Computed values

hydroxylated monoclinic HfO2(-111), with 2.3 terminal OH and 2.3 bridging OH per nm², HfCl4 adsorbed on a full inhibitor layer of aniline (bound by aniline + OH* → C6H6N* + H2O; 4.6 per nm²), less one molecule per cell,, 1.31 nm² cell / transition-state theory on HSE06-D3(BJ)//r2SCAN+rVV10 (remark: not checked against measurements; with estimated vibrations) / Arrhenius activation energy of molecular desorption (250 °C) 0.70 eV / log10 of the rate constant of molecular desorption in s⁻¹ (150 °C) 10.1 / log10 of the rate constant of molecular desorption in s⁻¹ (250 °C) 11.7 / log10 of the rate constant of molecular desorption in s⁻¹ (350 °C) 12.8